DFT results

When Nb3 Pt4 (I4/mmm, no. 139) is calculated with MACE-MPA-0 (machine-learned potential), the elastic stiffness c44 is 85.43 GPa and the Poisson's ratio (Voigt–Reuss–Hill average) is 0.401.
We ran hybrid DFT (HSE06) on Al2 As1 In4 P1 Sb4 (C2, no. 5) (external pressure of 3 GPa) and found that its cell parameter a is 6.122 Å, its lattice parameter b is 18.37 Å, its unit cell dimension c is 6.122 Å, its density is 5.337 g/cm³, its mean nearest-neighbour distance is 2.594 Å and its shortest In–X distance (X in the first shell) is 2.570 Å.
When Ag4 In2 Sc1 Ti5 (I4/mmm, no. 139) is calculated with HISS (remark: doubtful), the cell volume per atom is 19.1 Å3/atom.
When Ga2 Pt2 Sc1 Zn2 (R-3m, no. 166) is calculated with DFT (LDA), the density of states within about 0.2 eV of the Fermi energy is 0.386 states/eV per atom.
When Mo3 S1 Se4 Te1 (Cm, no. 8) is calculated with rVV10 (remark: doubtful), the electron effective mass m* is 0.69 mₑ.
When S1 Se1 Zn2 (Cm, no. 8) is calculated with r²SCAN+D3(BJ), the cell volume per atom is 20.8 Å3/atom.
We ran hybrid DFT (HSE06) on Hg2 S1 Te1 (P-4m2, no. 115) (+3% isotropic strain within the (001) plane) and found that its calculated band-gap energy is 0.00 eV.
We ran DFT-PBEsol on Pt1 Ta1 (Cmcm, no. 63) and found that its density of states within about 0.2 eV of the Fermi energy is 0.896 states/eV per atom, its Fermi-surface average of v$_F$ is 3.579 10⁵ m/s, its polycrystalline shear modulus in the Voigt-Reuss-Hill approximation is 62.77 GPa, its VRH Young's modulus is 174.2 GPa, its Poisson's ratio (Voigt–Reuss–Hill average) is 0.387 and its speed of sound (longitudinal, polycrystalline) is 4.222 km s⁻¹.
When Cl6 Nb2 Zn1 (C2/m, no. 12) is calculated with HSE06+D3(BJ), the incompressibility is 41 GPa.
When Al1 N2 Sc1 (Pmmn, no. 59) (under uniaxial strain of -1.5% in the [100] direction) is calculated with PBEsol on HSE06 bands+SOC, the 300 K electron mobility averaged over x, y and z is 150.7 cm²/Vs, the longitudinal electron mobility (parallel to stress, 300 K) is 150.2 cm²/Vs, the average μ$_e$ perpendicular to the stress direction at T = 300 K is 151.0 cm²/Vs, the hole mobility μ$_h$ at 300 K (averaged over directions) is 118.5 cm²/Vs, the longitudinal hole mobility μ$_h$ (along the stress, T = 300 K) is 84.57 cm²/Vs and the average hole mobility perpendicular to the stress at 300 K is 135.4 cm²/Vs.
We ran HSE03 on GaAl3P2Bi2 (R3m) (+1.5% biaxial strain in the (0001) plane, other dimensions held) and found that its calculated band-gap energy is 0.00 eV.
When Pt1 Se1 Te1 (P-3m1, no. 164) is calculated with r²SCAN+rVV10 (remark: without LO-TO splitting), the highest optical phonon frequency at Γ is 208 1/cm.